## HfWRu (Pmma)
r2SCAN results
crystal density: 15.53 g/cc
energy above the lowest-energy combination of other phases: 104 meV per atom
atomization energy per atom: 7.35 eV/atom
density of states at the Fermi energy: 0.21 per eV per atom

## MnOs₂O₆ (P4₂/mnm)
HSE06 results
crystal density: 9.26 g/cc
energy above the lowest-energy combination of other phases: 12 meV per atom

## LaSc2Ge3 (C2/c)
r2SCAN results
crystal density: 5.39 g/cc
energy above the lowest-energy combination of other phases: 180 meV per atom
atomization energy per atom: 4.68 eV/atom
density of states at the Fermi energy: 0.56 per eV per atom

## CuAuGeSe₃ (P2₁/c)
r2SCAN+rVV10 results
crystal density: 6.83 g/cc
energy above the lowest-energy combination of other phases: 66 meV per atom
atomization energy per atom: 3.53 eV/atom

## V2OS3 (P21/m)
r2SCAN results
crystal density: 3.34 g/cc
energy above the lowest-energy combination of other phases: 76 meV per atom
atomization energy per atom: 4.88 eV/atom

## RhZrTe₄ (Pmn2₁)
r2SCAN+rVV10 results
crystal density: 7.03 g/cc
energy above the lowest-energy combination of other phases: 31 meV per atom
atomization energy per atom: 4.37 eV/atom
density of states at the Fermi energy: 0.31 per eV per atom

## TiIn₂Sn (P2/m)
r2SCAN results
crystal density: 7.31 g/cc
energy above the lowest-energy combination of other phases: 15 meV per atom
atomization energy per atom: 3.38 eV/atom
density of states at the Fermi energy: 0.42 per eV per atom

## Na₂SiH₆ (P3̄m1)
r2SCAN results
crystal density: 1.57 g/cc
atomization energy per atom: 2.45 eV/atom

## PtTi₂Te₄ (C2/m)
r2SCAN+rVV10 results
crystal density: 7.24 g/cc
energy above the lowest-energy combination of other phases: 34 meV per atom
atomization energy per atom: 4.48 eV/atom
density of states at the Fermi energy: 0.41 per eV per atom

## B2 VTc
r2SCAN results
crystal density: 9.10 g/cc
energy above the lowest-energy combination of other phases: -96 meV per atom
atomization energy per atom: 5.92 eV/atom
density of states at the Fermi energy: 0.32 per eV per atom

## Cr₂W₂N₃ (P3̄m1)
r2SCAN results
crystal density: 11.84 g/cc
atomization energy per atom: 5.90 eV/atom
density of states at the Fermi energy: 0.343 per eV per atom

## Mg₃HfO₅ (Pmma)
r2SCAN results
crystal density: 5.63 g/cc
energy above the lowest-energy combination of other phases: 53 meV per atom
atomization energy per atom: 6.05 eV/atom

## GeTa₂O₇ (Cm)
r2SCAN+rVV10 results
crystal density: 7.02 g/cc
energy above the lowest-energy combination of other phases: 95 meV per atom
atomization energy per atom: 6.74 eV/atom

## BaMnFe₄O₈ (P31c)
r2SCAN+U results
crystal density: 5.11 g/cc
energy above the lowest-energy combination of other phases: 53 meV per atom

## Na₃BO₃ (P6₃/m)
r2SCAN results
crystal density: 2.51 g/cc
energy above the lowest-energy combination of other phases: 30 meV per atom
atomization energy per atom: 4.68 eV/atom

## Pr₂Cd₃Sb₄ (I4/mmm)
r2SCAN+rVV10 results
crystal density: 6.52 g/cc
energy above the lowest-energy combination of other phases: 160 meV per atom
density of states at the Fermi energy: 0.26 per eV per atom